In-Ga-Zn oxide (amorphous, 1:3:2 metal atomic ratio), O atom (of those within 4 Å) whose 1s level changes most at interstitial H (charge -1) by r²SCAN (remark: such values missed their lab check; a learned potential made the glass; some sites aren't minima in HSE06; some sites include a lasting rearrangement of the glass; most sites probably have a lower form) → ¹⁷O C_Q magnitude (mean of 20 sites) 4.16 MHz, smallest absolute ¹⁷O NQCC (C_Q) of 20 oxygen sites 1.78 MHz, greatest magnitude of C_Q = e²qQ/h for ¹⁷O among 20 sites 6.44 MHz, ¹⁷O C_Q magnitude std. dev. (1σ, 20 sites) 1.38 MHz, absolute value of C_Q(¹⁷O), averaged over the 7 sites with 2 Ga + 1 Zn coordination 5.36 MHz, size of the quadrupole coupling C_Q of ¹⁷O (mean over the 4 sites where it's bonded to 1 In, 1 Ga and 1 Zn) 4.36 MHz
underdense amorphous InGaZnO4 of density 5.24 g/cm³, O atom (of those within 4 Å) whose 1s level changes most at an O vacancy holding one H (charge +1) by HSE06 on r2SCAN geometries (remark: such values missed their lab check; a learned potential made the glass; some sites aren't minima in HSE06; some sites include a lasting rearrangement of the glass) → ¹⁷O C_Q magnitude (mean of 24 sites) 4.45 MHz, smallest absolute ¹⁷O NQCC (C_Q) of 24 oxygen sites 2.05 MHz, greatest magnitude of C_Q = e²qQ/h for ¹⁷O among 24 sites 6.90 MHz, ¹⁷O C_Q magnitude std. dev. (1σ, 24 sites) 1.27 MHz, absolute value of C_Q(¹⁷O), averaged over the 5 sites with 1 Ga + 2 Zn coordination 5.01 MHz, size of the quadrupole coupling C_Q of ¹⁷O (mean over the 6 sites where it's bonded to 1 In, 1 Ga and 1 Zn) 5.23 MHz
amorphous In-Ga-O with In:Ga = 2:1, O atom (of those within 4 Å) whose 1s level changes most at an O vacancy holding one H (charge +1) by r²SCAN (remark: such values missed their lab check; a learned potential made the glass; some sites include a lasting rearrangement of the glass) → ¹⁷O C_Q magnitude (mean of 5 sites) 4.00 MHz, smallest absolute ¹⁷O NQCC (C_Q) of 5 oxygen sites 2.74 MHz, greatest magnitude of C_Q = e²qQ/h for ¹⁷O among 5 sites 5.15 MHz, ¹⁷O C_Q magnitude std. dev. (1σ, 5 sites) 1.12 MHz
In-Ga-Zn oxide (amorphous, 10:1:1 metal atomic ratio), O atom (of those within 4 Å) whose 1s level changes most at interstitial H (charge -1) by r²SCAN (remark: such values missed their lab check; a learned potential made the glass; some sites include a lasting rearrangement of the glass; most sites probably have a lower form) → size of the quadrupole coupling C_Q of ¹⁷O (mean over the 3 sites where it's bonded to 4 In) 1.82 MHz
In-Ga-Zn oxide (amorphous, 3:1:2 metal atomic ratio), hydroxyl's O at an O vacancy holding two H (charge +2) by HSE06 on r2SCAN geometries (remark: such values missed their lab check; a learned potential made the glass; some sites include a lasting rearrangement of the glass) → ¹⁷O C_Q magnitude (mean of 5 sites) 5.01 MHz, smallest absolute ¹⁷O NQCC (C_Q) of 5 oxygen sites 3.06 MHz, greatest magnitude of C_Q = e²qQ/h for ¹⁷O among 5 sites 6.57 MHz, ¹⁷O C_Q magnitude std. dev. (1σ, 5 sites) 1.38 MHz
amorphous In-Zn oxide (In:Zn = 1:1), O atom (of those within 4 Å) whose 1s level changes most at an O vacancy (charge +2) by r²SCAN (remark: such values missed their lab check; a learned potential made the glass; some sites aren't minima in HSE06; some sites include a lasting rearrangement of the glass) → ¹⁷O C_Q magnitude (mean of 16 sites) 2.98 MHz, smallest absolute ¹⁷O NQCC (C_Q) of 16 oxygen sites 1.44 MHz, greatest magnitude of C_Q = e²qQ/h for ¹⁷O among 16 sites 6.47 MHz, ¹⁷O C_Q magnitude std. dev. (1σ, 16 sites) 1.30 MHz, absolute value of C_Q(¹⁷O), averaged over the 6 sites with 2 In + 2 Zn coordination 2.59 MHz, absolute value of C_Q(¹⁷O), averaged over the 4 sites with 3 In + 1 Zn coordination 2.13 MHz
In-Ga-Zn oxide (amorphous, 1:1:2 metal atomic ratio), hydroxyl's O at an O vacancy holding two H (charge +2) by HSE06 on r2SCAN geometries (remark: such values missed their lab check; a learned potential made the glass; some sites include a lasting rearrangement of the glass) → ¹⁷O C_Q magnitude (mean of 5 sites) 5.30 MHz, smallest absolute ¹⁷O NQCC (C_Q) of 5 oxygen sites 4.08 MHz, greatest magnitude of C_Q = e²qQ/h for ¹⁷O among 5 sites 6.36 MHz, ¹⁷O C_Q magnitude std. dev. (1σ, 5 sites) 0.88 MHz
amorphous In-Ga-Zn oxide (In:Ga:Zn = 1:1:4), hydroxyl's O at interstitial H (charge +1) by HSE06 on r2SCAN geometries (remark: such values missed their lab check; a learned potential made the glass; some sites include a lasting rearrangement of the glass) → size of the quadrupole coupling C_Q of ¹⁷O (mean over the 3 sites where it's bonded to 3 Zn) 4.99 MHz
amorphous In-Ga-O with In:Ga = 3:1, O atom (of those within 4 Å) whose 1s level changes most at an O vacancy (charge +2) by HSE06 on r2SCAN geometries (remark: such values missed their lab check; a learned potential made the glass; some sites include a lasting rearrangement of the glass) → size of the quadrupole coupling C_Q of ¹⁷O (mean over the 4 sites where it's bonded to 4 In) 3.21 MHz
In-Ga-Zn oxide (amorphous, 1:3:6 metal atomic ratio), O atom (of those within 4 Å) whose 1s level changes most at interstitial H (charge -1) by r²SCAN (remark: such values missed their lab check; a learned potential made the glass; some sites include a lasting rearrangement of the glass; most sites probably have a lower form) → absolute value of C_Q(¹⁷O), averaged over the 3 sites with 1 Ga + 3 Zn coordination 2.68 MHz
In-Ga-Zn oxide (amorphous, 2:1:1 metal atomic ratio), hydroxyl's O at interstitial H (charge -1; with two electrons trapped on metals) by r²SCAN (remark: such values missed their lab check; a learned potential made the glass; most sites may ionize in a larger cell; some sites aren't minima in HSE06; most sites include a lasting rearrangement of the glass; most sites are probably less stable than at charge +1) → absolute value of C_Q(¹⁷O), averaged over the 4 sites with 1 In + 1 Ga coordination 5.46 MHz, size of the quadrupole coupling C_Q of ¹⁷O (mean over the 3 sites where it's bonded to 1 In, 1 Ga and 1 Zn) 5.72 MHz, absolute value of C_Q(¹⁷O), averaged over the 3 sites with 1 In + 2 Zn coordination 4.05 MHz
amorphous In-Ga-O with In:Ga = 1:1, O atom (of those within 4 Å) whose 1s level changes most at an O vacancy (charge +2) by r²SCAN (remark: such values missed their lab check; a learned potential made the glass; some sites include a lasting rearrangement of the glass) → ¹⁷O C_Q magnitude (mean of 16 sites) 4.15 MHz, smallest absolute ¹⁷O NQCC (C_Q) of 16 oxygen sites 1.85 MHz, greatest magnitude of C_Q = e²qQ/h for ¹⁷O among 16 sites 6.34 MHz, ¹⁷O C_Q magnitude std. dev. (1σ, 16 sites) 1.39 MHz, absolute value of C_Q(¹⁷O), averaged over the 4 sites with 2 In + 1 Ga coordination 4.82 MHz, absolute value of C_Q(¹⁷O), averaged over the 6 sites with 1 In + 2 Ga coordination 4.51 MHz